Comparing methods with experiment: density

spinel ZnAl2Se4
- calculated, PBEsol: 4.914 g/cm³
- calculated, HSE06: 4.86 g/cm³
- calculated, r²SCAN: 4.87 g/cm³
- calculated, r²SCAN+rVV10: 4.92 g/cm³
- calculated, PBE: 4.729 g/cm³
- lab: 4.84 g/cm³ (spinel, metastable high-pressure phase, X-ray density)

henmilite (Ca2Cu[B(OH)4]2(OH)4)
- calculated, r²SCAN: 2.52 g/cm³
- calculated, r²SCAN+U: 2.53 g/cm³
- calculated, r²SCAN+rVV10: 2.59 g/cm³
- lab: 2.52 g/cm³ (henmilite, calculated from X-ray cell)
- lab: 2.523 g/cm³ (henmilite, X-ray density, X-ray diffraction)

AlTaO4 (Pbcn)
- calculated, HSE06: 7.55 g/cm³
- calculated, r²SCAN: 7.52 g/cm³
- calculated, PBE: 7.313 g/cm³
- calculated, r²SCAN+rVV10: 7.56 g/cm³
- calculated, PBEsol: 7.495 g/cm³
- lab: 7.47 g/cm³ (alumotantite)

columbite-type CaNb2O6
- calculated, HSE06: 4.71 g/cm³
- calculated, r²SCAN: 4.72 g/cm³
- calculated, PBEsol: 4.78 g/cm³
- calculated, r²SCAN+rVV10: 4.79 g/cm³
- calculated, LDA: 4.955 g/cm³
- lab: 4.72 g/cm³